Calculated properties

palladium zinc boride Pd6Zn2B (Fm-3m, cubic) by derived from r²SCAN and from the RPA on formation and cohesion (on r²SCAN's orbitals) -> negative of the RPA formation enthalpy per unit volume 5.06 kJ/cm³
lanthanum germanide LaGe (Pnma, orthorhombic) by derived from r²SCAN and from the RPA on formation and cohesion (on r²SCAN's orbitals) -> negative of the RPA formation enthalpy per unit volume 5.20 kJ/cm³
Cu3Si (P63/mmc) by derived from r²SCAN and from the RPA on formation and cohesion (on r²SCAN's orbitals) -> negative of the RPA formation enthalpy per unit volume 0.29 kJ/cm³
titanium rhodium boride Ti2Rh6B (Fm-3m, cubic) by derived from r²SCAN and from the RPA on formation and cohesion (on r²SCAN's orbitals) -> negative of the RPA formation enthalpy per unit volume 8.17 kJ/cm³
cobalt silicide Co3Si (P6_3/mmc, hexagonal) by derived from r²SCAN and from the RPA on formation and cohesion (on r²SCAN's orbitals) -> negative of the RPA formation enthalpy per unit volume 2.16 kJ/cm³